{"compound": "NbWMoCu", "space_group": "F-43m", "system": "Fe substituting for Cu, 1 in 8", "method": "SevenNet-0 (machine-learned potential)", "energy of substitution [eV]": -0.15}
{"compound": "cobalt tungsten silicide (Co2WSi3)", "space_group": "P-4m2, no. 115", "system": "Nb on the W site (Nb_W), 1 of 4 replaced", "method": "DFT-HSE06", "energy of substitution [eV]": -0.78}
{"compound": "In3BAs2Sb2", "space_group": "P1, no. 1", "system": "Ge on the In site (Ge_In) (site 1 of 3), 1 of 12 replaced", "method": "DFT (LDA)", "remark": "doubtful: it includes the strain energy of another functional's geometry", "energy of substitution [eV]": 0.97}
{"compound": "CsCl-type PdAl", "system": "Ga on the Pd site (Ga_Pd), 1 of 16 replaced", "method": "DFT-r2SCAN", "energy of substitution [eV]": 1.97}
{"compound": "magnesium titanium carbide (MgTi2C)", "space_group": "R3m, no. 160", "system": "P on the C site (P_C), 1 of 7 replaced", "method": "DFT-HSE06", "energy of substitution [eV]": 0.42}
{"compound": "TaFeCo4 intermetallic", "space_group": "F-43m, no. 216", "system": "Sc on the Ta site (Sc_Ta), 1 of 4 replaced", "method": "PET-OMat-S (machine-learned potential)", "energy of substitution [eV]": -0.22}
{"compound": "chalcopyrite AgAlS2", "space_group": "I-42d", "system": "V substituting for Al, 1 in 8", "method": "DFT (LDA)", "remark": "doubtful: it includes the strain energy of another functional's geometry", "energy of substitution [eV]": 1.68}
{"compound": "silver zinc chloride (Ag2ZnCl4)", "space_group": "I-4, no. 82", "system": "Au on the Zn site (Au_Zn), 1 of 5 replaced", "method": "DFT-HSE06", "remark": "doubtful: it includes the strain energy of another functional's geometry", "energy of substitution [eV]": 4.17}
{"compound": "hcp titanium", "system": "Pd substitutional (Pd_Ti), 1 of 36 replaced", "method": "PET-OMat-S (machine-learned potential)", "energy of substitution [eV]": -0.85}
{"compound": "GeSi3", "space_group": "P-4m2", "system": "Sn substituting for Si (site 3 of 4), 1 in 24", "method": "PET-OMat-S (machine-learned potential)", "energy of substitution [eV]": 0.52}
{"compound": "A15 Mo3Al", "space_group": "Pm-3n, no. 223", "system": "Pb on the Mo site (Pb_Mo), 1 of 24 replaced", "method": "DFT-PBEsol", "energy of substitution [eV]": 3.74}
{"compound": "palladium tin phosphide (Pd6Sn2P)", "space_group": "P31m, no. 157", "system": "As on the Sn site (As_Sn), 1 of 12 replaced", "method": "r²SCAN+SOC", "remark": "doubtful: it includes the strain energy of another functional's geometry", "energy of substitution [eV]": 0.74}
{"compound": "magnesium scandium tin nitride (MgSc6SnN8)", "space_group": "P-42m, no. 111", "system": "Nb on the Sn site (Nb_Sn), 1 of 4 replaced", "method": "r²SCAN+D3(BJ)-ATM", "remark": "doubtful: it includes the strain energy of another functional's geometry", "energy of substitution [eV]": -1.99}
{"compound": "USeO5", "space_group": "P21/m", "system": "P substituting for O (site 1 of 3), 1 in 20", "method": "r²SCAN+D3(BJ)", "energy of substitution [eV]": 5.10}
{"compound": "zinc-blende ZnS", "space_group": "F-43m, no. 216", "system": "Si on the S site (Si_S), 1 of 16 replaced", "method": "DFT-HSE06", "remark": "doubtful: it includes the strain energy of another functional's geometry", "energy of substitution [eV]": 5.32}
{"compound": "AlB2-type titanium diboride", "system": "As on the Ti site (As_Ti), 1 of 8 replaced", "method": "r²SCAN+rVV10", "energy of substitution [eV]": 8.07}
{"compound": "cesium rubidium yttrium iodide (CsRb2YI6)", "space_group": "R3, no. 146", "system": "Se on the I site (Se_I) (site 1 of 2), 1 of 18 replaced", "method": "MS-B86bl", "remark": "doubtful: it includes the strain energy of another functional's geometry", "energy of substitution [eV]": 1.77}
{"compound": "Zr3SSe3Te2", "space_group": "P3m1, no. 156", "system": "Sb on the Te site (Sb_Te) (site 1 of 2), 1 of 8 replaced", "method": "rVV10", "energy of substitution [eV]": 1.27}
{"compound": "calcium lanthanum palladium phosphide (CaLaPd5P2)", "space_group": "P4/mmm, no. 123", "system": "Y on the La site (Y_La), 1 of 4 replaced", "method": "r²SCAN-L", "remark": "doubtful: it includes the strain energy of another functional's geometry", "energy of substitution [eV]": 0.30}
{"compound": "Mg5Si3", "space_group": "Fmmm", "system": "As substituting for Si (5-fold site), 1 in 12", "method": "vdW-DF3-opt2", "remark": "doubtful: it includes the strain energy of another functional's geometry", "energy of substitution [eV]": -0.81}
{"compound": "RhInBi", "space_group": "F-43m", "system": "Fe substituting for Rh, 1 in 8", "method": "DFT-PBEsol", "energy of substitution [eV]": 1.51}
{"compound": "La6In2CO", "space_group": "Fm-3m, no. 225", "system": "Sc on the In site (Sc_In), 1 of 8 replaced", "method": "SCAN+rVV10", "remark": "doubtful: it includes the strain energy of another functional's geometry", "energy of substitution [eV]": 2.86}
{"compound": "vanadium platinum selenide (VPtSe4)", "system": "W on the vanadium site (W_V) in a sheet, 1 of 6 replaced", "method": "DFT-PBEsol", "energy of substitution [eV]": 1.35}
{"compound": "titanium tantalum silicide (TiTa2Si2)", "space_group": "P4/mbm, no. 127", "system": "Al on the Si site (Al_Si), 1 of 12 replaced", "method": "vdW-DF-cx", "remark": "doubtful: it includes the strain energy of another functional's geometry", "energy of substitution [eV]": 1.04}